Simulation summary

Hf2Te3Se5 in No. 6 by r²SCAN -> mean separation ⟨d⟩ between tellurium and its 3 closest neighbors 2.886 Å, mean separation ⟨d⟩ between selenium and its 3 closest neighbors 2.724 Å
Mo2Re2S5Te3 in Pm by r2SCAN+D3(BJ) -> mean separation ⟨d⟩ between tellurium and its 3 closest neighbors 2.733 Å
Al2TeSeS3 in No. 8 by r2SCAN+D3(BJ) -> mean separation ⟨d⟩ between tellurium and its 3 closest neighbors 2.638 Å, mean separation ⟨d⟩ between selenium and its 3 closest neighbors 2.517 Å
Mo3Te2Se4 in Cm by r2SCAN+D3(BJ) -> mean separation ⟨d⟩ between tellurium and its 3 closest neighbors 2.707 Å
alpha-As2Te3 by r2SCAN+D3(BJ) -> mean separation ⟨d⟩ between tellurium and its 3 closest neighbors 2.819 Å
Ni2Nb4S8Te3Se in No. 1 by r2SCAN+D3(BJ) -> mean separation ⟨d⟩ between tellurium and its 3 closest neighbors 2.709 Å
Bi2Sb2S2Te3Se in No. 8 by rev-vdW-DF2 -> mean separation ⟨d⟩ between tellurium and its 3 closest neighbors 3.123 Å, mean separation ⟨d⟩ between selenium and its 3 closest neighbors 2.863 Å
Pt2Se3Te in No. 12 by rev-vdW-DF2 -> mean separation ⟨d⟩ between tellurium and its 3 closest neighbors 2.658 Å
Fr2Ag4Cu2TeS3 in No. 8 by r²SCAN -> mean separation ⟨d⟩ between tellurium and its 3 closest neighbors 2.584 Å, mean separation ⟨d⟩ between sulfur and its 3 closest neighbors 2.319 Å
Sb2AsTe2 in No. 12 by r2SCAN+D3(BJ) -> mean separation ⟨d⟩ between tellurium and its 3 closest neighbors 2.992 Å
Al2Te2S3 in No. 12 by r2SCAN+D3(BJ) -> mean separation ⟨d⟩ between tellurium and its 3 closest neighbors 2.670 Å
CsRbAg6Te4 in No. 12 by HSE -> mean separation ⟨d⟩ between tellurium and its 3 closest neighbors 2.671 Å
W4S6TeSe in No. 6 by r2SCAN+D3(BJ) -> mean separation ⟨d⟩ between tellurium and its 3 closest neighbors 2.699 Å, mean separation ⟨d⟩ between selenium and its 3 closest neighbors 2.518 Å
Hf5TeSe7 in Cm by r²SCAN -> mean separation ⟨d⟩ between tellurium and its 3 closest neighbors 2.820 Å, mean separation ⟨d⟩ between selenium and its 3 closest neighbors 2.693 Å
In2Al5GaTeSe3S4 in Cm by HSE06+D3 -> mean separation ⟨d⟩ between tellurium and its 3 closest neighbors 2.750 Å, mean separation ⟨d⟩ between selenium and its 3 closest neighbors 2.483 Å
HfZrTiTe4Se2 in Cm by r2SCAN+D3(BJ) -> mean separation ⟨d⟩ between tellurium and its 3 closest neighbors 2.856 Å, mean separation ⟨d⟩ between selenium and its 3 closest neighbors 2.624 Å
ZrNbSn2Te8 in No. 6 by r2SCAN+D3(BJ) -> mean separation ⟨d⟩ between tellurium and its 3 closest neighbors 2.919 Å
In2Te4S in No. 12 by HSE06+D3 -> mean separation ⟨d⟩ between tellurium and its 3 closest neighbors 2.794 Å, mean separation ⟨d⟩ between sulfur and its 3 closest neighbors 2.765 Å
Al4Si4TeSe3 in No. 6 by r2SCAN+rVV10 -> mean separation ⟨d⟩ between tellurium and its 3 closest neighbors 2.629 Å, mean separation ⟨d⟩ between selenium and its 3 closest neighbors 2.461 Å
Mo3VTe2Se6 in Pm by r2SCAN+D3(BJ) -> mean separation ⟨d⟩ between tellurium and its 3 closest neighbors 2.704 Å
Ga4Ge4TeS3 in No. 6 by rev-vdW-DF2 -> mean separation ⟨d⟩ between tellurium and its 3 closest neighbors 2.657 Å, mean separation ⟨d⟩ between sulfur and its 3 closest neighbors 2.420 Å
Lu3In3Te2Se4 in No. 1 by HSE -> mean separation ⟨d⟩ between tellurium and its 3 closest neighbors 3.075 Å
Bi5SbTe8S in No. 8 by r2SCAN+D3(BJ) -> mean separation ⟨d⟩ between tellurium and its 3 closest neighbors 3.111 Å, mean separation ⟨d⟩ between sulfur and its 3 closest neighbors 2.769 Å